First-principles data

monoclinic Cd2MgSe4Zn [Pm, no. 6], pressurized to 0.5 GPa by evGW@r2SCAN => calculated band gap E_g 2.58 eV
La2RuSe [R-3m] by MACE-MPA-0 (machine-learned potential) (remark: without LO-TO splitting) => highest Γ-point phonon frequency 133 cm^-1
monoclinic Br2O2Sr2Zn [C2/m, no. 12], +1% equibiaxial strain in (100), other strain components zero by PBEsol => lowest q = 0 optical phonon frequency ν_opt (minus sign if imaginary) 56.40 cm^-1, one-third of the trace of the high-frequency dielectric tensor 3.845, long-wavelength index of refraction (isotropic average) 1.961
trigonal AsClTe [P3m1, no. 156] by HSE06+D3 (remark: without LO-TO splitting) => highest Γ-point phonon frequency 256 cm^-1
monoclinic Al2InN4Sc [C2/m, no. 12], biaxial ε_∥ = -0.8%, (100) plane by PBEsol => lowest q = 0 optical phonon frequency ν_opt (minus sign if imaginary) 166.5 cm^-1, Tr(κ_L)/3 at 300 K 14.32 W/(m·K), orientation-averaged phonon thermal conductivity at 300 K for isotopically pure material 14.33 W/(m·K)
monoclinic Br6HfIn2 [C2/m, no. 12] by LDA (remark: doubtful) => conduction-band effective mass 1.32 m_e
orthorhombic Al4AsBi3 [Pmm2, no. 25] by N12 => cell volume per atom 29.2 Å^3/atom
hexagonal GaP [P63/mmc, no. 194], pressurized to 2 GPa by mBEEF => DOS near E_F (about ±0.2 eV) 0.320 states/eV per atom, average electron speed at the Fermi level 7.352 10⁵ m/s